Compound, System, Theory, Remark, Result
a free-standing (011) film of 6 cation layers cut from polar orthorhombic (Pca21) Hf0.5Zr0.5O2, "polar axis c, Hf and Zr in alternate planes, with 3 H2O taken up on each face and 1 × (H⁺ taken off on the positive face and H⁺ added on the negative face) per 37 Å² cell", r2SCAN+rVV10, not checked against measurements; some molecules are loosely bound and turn easily; sensitive to the arrangement of H, "vacuum level at the polarization's positive face minus that at its negative face -0.30 eV; change in ionisation energy from the bare film (from the bulk band edge, mean of both faces) -0.30 eV"
isolated slab with 5 metal-atom layers built from bulk ferroelectric Pca21 ZrO2 in the (111) orientation, "polar axis along c, 3 HCl adsorbed on each surface per 46 Å² cell", r2SCAN+rVV10, not checked against measurements; it may have no barrier to the lower form; sensitive to the arrangement of H; only metastable, "vacuum level at the polarization's positive face minus that at its negative face -2.01 eV; change in ionisation energy from the bare film (from the bulk band edge, mean of both faces) 0.65 eV"
isolated slab with 6 metal-atom layers built from bulk ferroelectric Pca21 HfO2 in the (001) orientation, "polarization along c, 1 NH2⁻ adsorbed on the positive surface and 1 H⁺ on the negative surface per 26 Å² cell", PBEsol on r2SCAN+rVV10 geometries, not checked against measurements; sensitive to the arrangement of H, vacuum level at the polarization's positive face minus that at its negative face -1.27 eV